First-principles data

- Al2CuAgTe4 (space group I-42m): r2SCAN+rVV10 bulk modulus B 55 GPa
- Cr2GaMnTe6 (space group R3): r2SCAN+rVV10 ρλ along the worst axis 102 ×10⁻¹⁶ Ω m², transport spin polarization Pt 100 %
- AlZn2Fe (space group I4/mmm): r2SCAN logarithmic volume derivative of the magnetic moment 1.32, incompressibility K 119 GPa
- Mg5Sc (space group Cmmm): r2SCAN free-carrier plasma energy without interband screening 4.75 eV, minimum unscreened plasma energy over polarizations 4.10 eV, lowest volume plasmon energy Ep 11.21 eV, negative of the ratio of the real to the imaginary part of the permittivity at 633 nm 0.72, solar absorptance of an opaque sample 27 %, VLT (10 nm film) 22 %
- LaAgPb (space group P63mc): r2SCAN average volume of lanthanum atoms by Bader partitioning 24.4 Å3, average volume of silver atoms by Bader partitioning 25.2 Å3, average volume of lead atoms by Bader partitioning 33.2 Å3
- Na3KF4 (space group Cmmm): r2SCAN effective mass of holes in the a direction 2.7 m_e, hole eff. mass (c direction) 8.8 m_e, hole effective mass along the b axis 46 m_e
- Ag3BrF5 (space group C2/m): r2SCAN net spin moment 0.0 Bohr magnetons per atom
- AuAg4Sc5 (space group P4/mmm): r2SCAN shear modulus μ 36.4 GPa, E 96.6 GPa, lateral contraction ratio ν 0.33, theoretical density 7.15 g/cm3, incompressibility K 93.9 GPa, AU 0.72
- C20H20I3N4O2Re (space group P-1): r2SCAN+rVV10 carbon 2p occupation number per atom 2.9, occupied C 2p band center relative to the valence band maximum -5.77 eV, oxygen 2p occupation number per atom 4.7, occupied O 2p band center relative to the valence band maximum -3.00 eV, iodine 5p occupation number per atom 5.2, occupied I 5p band center relative to the valence band maximum -1.48 eV
- La3MgPt (space group C2/m): r2SCAN imaginary part of the interband dielectric function at 0.5 eV 72, imaginary part of the interband dielectric function at 0.75 eV 51, imaginary part of the interband dielectric function at 1 eV 43, imaginary part of the interband dielectric function at 1.25 eV 35, imaginary part of the interband dielectric function at 1.5 eV 28, imaginary part of the interband dielectric function at 2 eV 16
- RhY2Se (space group Cmcm): r2SCAN CIE L* 72, CIELAB a* (+ red, − green) 4, colour coordinate b* 11, CIELAB chroma 12
- C12H18Br2 (space group P21/c): r2SCAN+rVV10 me* 1.70 m_e